Computed values

When B5P2AsSb2 (1 0 0) in C2 (7.7 Å slab) is calculated with DFT (PBEsol), the surface formation energy is 1.8 J m-2. When RhAg3Zn4 (1 1 0) in P4/mmm (10.8 Å slab) is calculated with HISS (remark: doubtful: it includes the strain energy of another functional's geometry), the surface formation energy is 1.2 J m-2. When Ir2Cu3 (10-11) in R-3m (4.6 Å slab) is calculated with HISS (remark: doubtful: it includes the strain energy of another functional's geometry), the surface formation energy is 2.4 J m-2. When the (100) surface of Fe3PtNi2 in Cmmm (7.2 Å film) is calculated with MACE-MPA-0 (machine-learned potential), the surface formation energy is 2.3 J m-2. We ran r²SCAN+SOC on Au2Pd3Sn2 (0 0 1) in C2/m (13.1 Å slab) and found that its surface formation energy is 0.9 J m-2. We ran MACE-MPA-0 (machine-learned potential) on NiAlP (1 1 0) in F-43m (11.5 Å slab) and found that its surface formation energy is 0.9 J m-2. We ran N12 on Tl2HSBr (1 0 0) in P21/m (6.0 Å slab) (remark: doubtful: it includes the strain energy of another functional's geometry) and found that its surface formation energy is 0.0 J m-2. When the (001) surface of NbSn2 in I4/mmm (18.5 Å film) is calculated with HSEsol (remark: doubtful: it includes the strain energy of another functional's geometry), the surface formation energy is 1.2 J m-2. When Sc5Ru4Ga (1 1 0) in P4/mmm (9.1 Å slab) is calculated with MACE-MPA-0 (machine-learned potential), the surface formation energy is 1.7 J m-2. We ran r²SCAN+SOC on Y2PtIn (1 1 0) in P4/mmm (7.5 Å slab) and found that its surface formation energy is 1.0 J m-2. When Cd3ZnSe3Te (0 1 0) in Cm (10.7 Å slab) is calculated with Stillinger-Weber (force field), the surface formation energy is 0.7 J m-2. We ran MACE-MPA-0 (machine-learned potential) on Hf4CN3 (10-10) in P-3m1 (10.9 Å slab) and found that its surface formation energy is 2.1 J m-2. We ran HSE06 hybrid DFT on the (11-20) surface of Sc2InS in R-3m (5.3 Å film) (remark: doubtful: it includes the strain energy of another functional's geometry) and found that its surface formation energy is 1.2 J m-2. We ran HSE06 hybrid DFT on Li2ZrO3 (1 0 0) in Cmmm (8.4 Å slab) and found that its surface formation energy is 0.9 J m-2. We ran HSE06 hybrid DFT on the (010) surface of Al5P3As2 in Cm (7.8 Å film) and found that its surface formation energy is 0.9 J m-2. We ran BEEF-vdW on the (10-10) surface of BaRh2In in R-3m (8.0 Å film) (remark: doubtful: it includes the strain energy of another functional's geometry) and found that its surface formation energy is 1.0 J m-2. When CdSbSe2I (1 0 0) in C2/m (13.5 Å slab) is calculated with rev-vdW-DF2 (remark: doubtful: it includes the strain energy of another functional's geometry), the surface formation energy is 0.3 J m-2. We ran r²SCAN+D3(BJ)-ATM on the (11-20) surface of Y3ScC2Se2 in P3m1 (5.5 Å film) (remark: doubtful: it includes the strain energy of another functional's geometry) and found that its surface formation energy is 1.7 J m-2. We ran HSE06 hybrid DFT on YAg8 (1 0 1) in I4/mmm (7.6 Å slab) (remark: doubtful: it includes the strain energy of another functional's geometry) and found that its surface formation energy is 0.9 J m-2. When the (101) surface of Zr2TiGa2 in P4/mbm (6.6 Å film) is calculated with PET-OMat-S (machine-learned potential), the surface formation energy is 1.8 J m-2. When CdZn4Se2Te3 (0 1 0) in Cm (8.5 Å slab) is calculated with r2SCAN meta-GGA, the surface formation energy is 0.3 J m-2. We ran DFT (PBEsol) on BaSrSi (1 1 0) in F-43m (13.6 Å slab) and found that its surface formation energy is 0.5 J m-2. We ran DFT (PBEsol) on HfCo2P2 (10-11) in P-3m1 (13.9 Å slab) and found that its surface formation energy is 1.7 J m-2. We ran HSE06 hybrid DFT on the (101) surface of TiTa in P4/mmm (10.3 Å film) (remark: doubtful: it includes the strain energy of another functional's geometry) and found that its surface formation energy is 2.5 J m-2.